DFT results

formula & space group & case & functional & remark & result \\
\hline
a free-standing (111) film of 5 cation layers cut from polar orthorhombic (Pca21) ZrO2 & - & polar axis c, in-plane lattice relaxed, with areas as cut, bare & r²SCAN+rVV10 & not checked against measurements & polar displacement in the middle of the film as a fraction of the bulk value, along the bulk displacement direction 77 %; mid-film cation–anion polar displacement (in-plane magnitude) 0.223 Å; cation off-centring towards the positive face, measured relative to the anions at the film centre 0.071 Å \\
otherwise adsorbate-free Si(001)-(2×1) & - & reaction CH(CH3)2* → H* + C3H6(g) (β-hydride elimination; the group's β H atom goes to a surface Si atom that is two bonds from its site) at the two atoms of one dimer (Si-CH(CH3)2 and Si-H), 2.36 nm² cell & rev-vdW-DF2//r²SCAN+rVV10 & not checked against measurements; a state with two lone dangling bonds may have a lower, spin-polarized form & overall reaction energy, products separated 1.89 eV; reaction energy with products still adsorbed 1.02 eV; product desorption energy 0.88 eV \\
cubic CdTe & F$\bar{4}$3m, #216 & in shear on (111) along [1-10], other stresses relaxed & DFT-r2SCAN & - & normal strain ε$_{n}$ across the shear plane at γ = 1.4% 0.0 %; normal strain ε$_{n}$ across the shear plane at γ = 3.5% 0.0 %; normal strain ε$_{n}$ across the shear plane at γ = 7% 0.0 %; normal strain ε$_{n}$ across the shear plane at γ = 10.5% 0.0 %; normal strain ε$_{n}$ across the shear plane at γ = 14% -0.1 %; normal strain ε$_{n}$ across the shear plane at γ = 17.5% -0.3 % \\
C & Fd-3m & Cu on C's site, charge -2, spin 1/2, about Cs symmetry, nucleus: C with 3 C at 1.49 to 1.50 Å and 1 Cu at 1.79 Å, 1.79 Å from the atom with the most spin & DFT-HSE06 & - & ¹³C isotropic hyperfine parameter a$_{iso}$ 92.1 MHz; ¹³C anisotropic hyperfine parameter b (A∥ = a + 2b) 34.2 MHz; ∫(ρ↑ − ρ↓) dV over the atom's Voronoi cell 0.277 electrons; s-projected spin magnetization within the atom's PAW sphere 0.018 electrons; l = 1 component of the spin population in the atom's PAW sphere 0.181 electrons \\
rs-MgO & - & (111) film at +2% biaxial strain, space group R-3m & G0W0@PBEsol on r²SCAN+rVV10 geometries & not checked against measurements & calculated VBM–CBM gap 7.27 eV \\
disordered RuO2 layer on Ru(0001), with 3.8 OH per nm² (a model of ruthenium's native oxide) & - & reaction MoCl5 → MoCl4* + Cl* at a full inhibitor layer of bis(dimethylamino)dimethylsilane (bound by SiMe2(NMe2)2 + H* → SiC4H12N* + C2H7N; 1.9 per nm²), 1.57 nm² cell, gas at 10 Pa & transition-state theory on optB88-vdW//r²SCAN+rVV10 & not checked against measurements; from a constrained structure, not a true saddle; its electronic state is in doubt; one patch of a glass that a learned potential made; other bonds change too; with estimated vibrations & log10(k_−1/s⁻¹) for the reverse step at 400 °C 10.1 \\
2H-AlN & - & tungsten at the aluminum position, in its lowest form at each charge & DFT-HSE06 & not checked against measurements & ε(+3/+2) − E$_{VBM}$ at ΔV/V = -1.5% (hydrostatic) 1.589 eV; ε(+3/+2) − E$_{VBM}$ at ΔV/V = +1.5% (hydrostatic) 1.651 eV; (+3/+2) charge transition level above the VBM at -2% biaxial strain in the (001) plane 1.765 eV; (+3/+2) charge transition level above the VBM at +2% biaxial strain in the (001) plane 1.481 eV; CTL (+3/+2) from the valence band edge at -1% strain, [100] uniaxial loading, most favourable orientation 1.639 eV; CTL (+3/+2) from the valence band edge at +1% strain, [100] uniaxial loading, most favourable orientation 1.578 eV \\
gas-phase dissociative electron attachment e⁻ + Ru(MeCp)(NH2) → Ru(MeCp)⁻ + NH2 & - & - & PBE0-D3(BJ)//ωB97X-D3(BJ) & not checked against measurements; a ground state's spin is unsure & thermochemical threshold E$_{th}$(0 K) 3.42 eV \\
gas-phase reaction HfCl4 + H2S → HfCl3(SH) + HCl & - & - & transition-state theory on ωB97M(2)//PBE0-D3(BJ) & not checked against measurements; the barrier from the reactants' complex may be much higher & log10 of the reaction frequency per molecule (s⁻¹) in 100 Pa of co-reactant at 200 °C -4.5; log10 of the reaction frequency per molecule (s⁻¹) in 100 Pa of co-reactant at 300 °C -3.2; log10 of the reaction frequency per molecule (s⁻¹) in 100 Pa of co-reactant at 400 °C -2.2 \\
monoclinic As2Se3 & P21/c & B on Se's site, on the 4e site with 2 As neighbours at a mean 2.41 Å & r²SCAN+rVV10 with HSE06 band edges & a lower state may be missing & (+/-) defect level above the top of the valence band 0.80 eV; (+/-) defect level below the bottom of the conduction band 1.20 eV \\
amorphous indium-gallium oxide (1:5 In:Ga) & - & O atom (bonded to 3 Ga; 3.74 Å from the defect) at interstitial H (charge -1; as a hydroxyl; nearest metals Ga at 2.6 Å, Ga at 2.6 Å, In at 2.8 Å, Ga at 3.1 Å and Ga at 3.1 Å) & HSE06 on r²SCAN geometries & such values missed their lab check; a learned potential made the glass; metals trap two of the electrons, and in HSE06 such forms are almost never as stable as charge +1 & ¹⁷O quadrupolar coupling constant C_Q 3.80 MHz \\
F⁻-assisted aqueous reaction SiF$_{3}$-NHSiH$_{3}$ + H2O (Si–N cleavage, silicon nitride cluster model) & - & 3 further explicit waters, etchant at 1 mol/L, associative path & LC-ωPBE-D3(BJ)/SMD//B3LYP-D4 & this method missed its lab check & free energy of the pre-reaction complex with respect to the isolated reactants at 25 °C 19.2 kJ mol⁻¹; free energy of the Si–F bond-forming transition state TS1 relative to the isolated reactants at 25 °C 25.4 kJ mol⁻¹; Gibbs free energy of the first intermediate (adduct) relative to the separated reactants at 25 °C -27.2 kJ mol⁻¹; Gibbs free energy of TS2 (Si–O bond formation) relative to the separated reactants at 25 °C 5.3 kJ mol⁻¹; Gibbs free energy of the second intermediate (adduct) relative to the separated reactants at 25 °C -2.1 kJ mol⁻¹; free energy at 25 °C of the third activated complex (2 hydrogen transfers) with the separated reactants taken as zero 8.2 kJ mol⁻¹ \\
bare Cu(111) & - & ordered monolayer of the alkyne C6H10 (R-C≡CH → RCC* + ½ H2, R = butyl), 5.21 molecules per nm², 2 per cell & BEEF-vdW on rev-vdW-DF2 geometries & this kind of calculation missed its lab check; such changes were mostly too negative & overlayer-induced change in work function ΔW -1.87 eV \\
bare (100) face of TiN & - & reaction [C6H5S]* + Ru(EtCp)2 → EtCp* + [C6H5S]Ru(EtCp) (Ru(EtCp)2 = bis(ethylcyclopentadienyl)ruthenium) at a full inhibitor layer of benzenethiol (bound by PhSH → C6H5S* + ½ H2; 2.8 per nm²), less one molecule per cell,, 1.78 nm² cell & r²SCAN+rVV10 & not checked against measurements; a lower path may exist; from a constrained structure, not a true saddle; its electronic state is in doubt & transition-state energy relative to the adsorbed state 3.20 eV \\
amorphous organosilicate dielectric (SiCOH) with a CH$_{2}$ bridge fraction of 0.25 (model composition Si$_{32}$C$_{16}$O$_{48}$H$_{32}$) & - & one HCl molecule & PBE0-D3(BJ) on r²SCAN+rVV10 geometries & not checked against measurements; the glass is a bond-switching model; in some cells the top is approximate, as no saddle converged, or what the saddle joins is unconfirmed, or the barrier is only a lower bound for its path, or a lower path may be missing & overall permeation barrier along the optimal minimum-energy path (MEP) through the glass, referenced to the isolated gas species (5-cell median) 0.63 eV; diffusion energy barrier ΔE$_{diff}$ (top of the easiest pathway through the glass, with the lowest-energy site as zero), median value for 5 cells 1.10 eV \\
SiCl$_{2}$I(ads) on NbSi$_{2}$(10$\bar{1}$2) with Si termination & - & - & r²SCAN+rVV10//rev-vdW-DF2 & the same calculation in rev-vdW-DF2 missed its lab check & formation energy w.r.t. HCl(g) + SiH$_{4}$(g) + HI(g) + H$_{2}$(g) -3.51 eV \\
one added water molecule (whole or as two hydroxyls) in amorphous In-Ga oxide (In:Ga = 3:1) & - & at a site beside a void where it rests at charge 0 as two hydroxyls, with O bonded to Ga at 2.17 Å, In at 2.21 Å, In at 2.29 Å, and O bonded to In at 2.16 Å, In at 2.19 Å, In at 2.35 Å, Fermi level at the conduction band minimum, against water vapour & DFT-r2SCAN & a learned potential made the glass; not checked against measurements, and a related check on crystals missed; without dispersion; one site in one model & ΔE$_{f}$ (charge 0) -1.99 eV \\
w-AlN:Sc with Sc at 25% of cation sites, filling adjacent (0001) cation layers successively & - & stress-free, Al36Sc12N48 cell, single domain & r²SCAN+rVV10 & - & piezoelectric charge coefficient (d33) 6.6 pm/V; piezoelectric charge coefficient (d31) -2.8 pm/V; piezoelectric charge coefficient (d15) -6.8 pm/V; effective thin-film piezoelectric constant d33,f, clamped in plane, along c 4.50 pm/V \\
zinc-blende CSi & - & silicon-site vacancy, net spin 1 μB at charge +1 and 0 μB at charge 0 & DD-r²SCAN & the same atoms are lower as another defect; may be a broken-symmetry spin state; the spin is unsure; from an extrapolated curve; such barriers missed their lab check, and real ones can be far lower & classical hole capture barrier at charge 0 from the configuration coordinate diagram 0.01 eV; Marcus hole-capture barrier, q = 0 0.02 eV \\
c-CCCCHCHCH/Mo(321) & - & - & r²SCAN+rVV10//rev-vdW-DF2 & the same calculation in rev-vdW-DF2 missed its lab check & formation energy ΔE$_{f}$ with respect to gaseous CH$_{4}$ and H$_{2}$ 6.08 eV \\
Mn5Si3-type Si$_{3}$Y$_{5}$ & - & r2SCAN structure & LAK & - & ⟨v$_{F}$⟩ 2.45 ×10⁵ m/s \\
amorphous indium gallium zinc oxide with an atomic ratio of In:Ga:Zn = 1:1:2 & - & Zn atom (bonded to 3 O; to 4 O without the defect; 3.78 Å from the defect) at interstitial H (charge -1; as a hydroxyl; nearest metals Ga at 2.3 Å, Zn at 2.4 Å, Zn at 2.5 Å, Ga at 2.6 Å and In at 2.8 Å) & HSE06 on r²SCAN geometries & such values missed their lab check; a learned potential made the glass; metals trap two of the electrons, and in HSE06 such forms are almost never as stable as charge +1; includes a lasting rearrangement of the glass; the sign means little, as η is near 1 & QCC C_Q for Zn-67 -12.2 MHz \\
amorphous indium gallium zinc oxide with an atomic ratio of In:Ga:Zn = 3:1:2 & - & O atom (of a hydroxyl; neighbours Zn at 2.05 Å (which has 4 O), In at 2.39 Å (4 O), In at 2.64 Å (6 O); H at 0.977 Å; 0.98 Å from the defect) at interstitial H (charge -1; as a hydroxyl; nearest metals Zn at 2.3 Å, Zn at 2.5 Å, In at 2.6 Å, In at 2.6 Å and In at 2.9 Å) & HSE06 on r²SCAN geometries & such values missed their lab check; a learned potential made the glass; it may ionize in a larger cell; metals trap two of the electrons, and in HSE06 such forms are almost never as stable as charge +1 & ¹⁷O quadrupolar coupling constant C_Q -5.62 MHz; asymmetry parameter η of the electric field gradient tensor 0.74 \\
the gas-phase dissociative ionization e⁻ + CoHCl2 → CoCl2 + H⁺ + 2 e⁻ & - & - & CCSD(T)//ωB97X-D3(BJ) & not checked against measurements; spin-contaminated & thermochemical threshold E$_{th}$(0 K) 14.84 eV \\
amorphous Ga2O3 & - & O atom (bonded to 3 Ga; 3.88 Å from the defect) at interstitial H (charge -1; as H on metal; nearest metals Ga at 1.6 Å, Ga at 2.2 Å, Ga at 2.5 Å, Ga at 2.6 Å and Ga at 3.2 Å) & LAK on r²SCAN geometries & such values missed their lab check; a learned potential made the glass; usually not the lowest form at this charge; includes a lasting rearrangement of the glass & ¹⁷O quadrupolar coupling constant C_Q 5.94 MHz \\
freestanding Hf$_{0.5}$Zr$_{0.5}$O$_{2}$ membrane with (001) faces and 6 cation layers, derived from the tetragonal P42/nmc polymorph & - & indexed on a 3.6 × 3.6 × 5.2 Å cell, Hf and Zr in alternate planes, with 1 × (O replaced by 2 Cl) on each face per 26 Å² cell & r²SCAN+rVV10 & not checked against measurements; the film left that phase as it relaxed, and what it became depends on the search & cation-plane spacing d(1–2), numbered from the outermost plane, mean of top and bottom 2.454 Å; cation-plane spacing d(2–3), numbered from the outermost plane, mean of top and bottom 2.593 Å; cation-plane spacing d(3–4), numbered from the outermost plane, mean of top and bottom 2.595 Å \\
tetragonal Ge$_{2}$Rh$_{2}$Sr & I4/mmm, #139 & r2SCAN structure & HSE06 + Boltzmann transport with a constant mean free path & the same calculation in r2SCAN missed its lab check; the mean Hall coefficient's sign depends on the scattering that is assumed & Hall carrier concentration n$_{H}$ at 295 K (from the magnitude of the mean R$_{H}$) 12.7 ×10²² cm⁻³; Hall mobility per nm of mean free path at 295 K 0.223 cm2/V·s \\
Hf(NEtMe)4 adsorbed on amorphous Al2O3 with 7.2 OH per nm² & - & coverage 0.45 per nm², reacted: HfC12H33N4 (with H from the surface, on O) & rev-vdW-DF2//r²SCAN+rVV10 & not checked against measurements; one small patch, and a learned potential made the glass; the surface is metastable, as it has a lower form; other products may be lower & ΔE$_{ads}$, reactive, from the gas phase (exothermic < 0) -2.25 eV \\
gas-phase reaction SiH2(NEt2)2 → SiH3(NEt2) + EtN=CHMe & - & - & ωB97M(2)//PBE0-D3(BJ) & not checked against measurements & H$_{TS}$ − H$_{reactants}$ at 298 K, single step 299.2 kJ mol⁻¹ \\
CN* adlayer on TiSi(210) (Si termination, b < c < a) & - & 0.97 nm² cell & RPBE//rev-vdW-DF2 & not checked against measurements; at best metastable in rev-vdW-DF2; a forced packing, past saturation & mean formation energy per adsorbate at 13.3 per nm², referenced to CH$_{4}$(g), NH$_{3}$(g) and H$_{2}$(g) 4.00 eV \\
(010) surface of α-MoO$_{3}$ with 1.5 HF per nm² adsorbed on the clean surface & - & removal of one surface atom as H2O(g), 1.29 nm² cell & r²SCAN+rVV10 & not checked against measurements; an upper bound; the slab may be too thin & lowest-energy removal cost among the sites examined, any ligands taken off the surface 1.56 eV \\
polar orthorhombic Hf$_{0.5}$Zr$_{0.5}$O$_{2}$ (space group 29) with cation-site Ba at 3.12% and compensating O vacancies on 1.56% of the O sublattice & - & (111) film at -2% biaxial strain, one quasi-random Zr16Hf15BaO63 cell & r²SCAN+rVV10 & - & average volume per cation 33.01 Å^3; mean polar displacement of the anions from their fluorite sites 0.305 Å; mean biaxial stress (tension positive) -8.3 GPa \\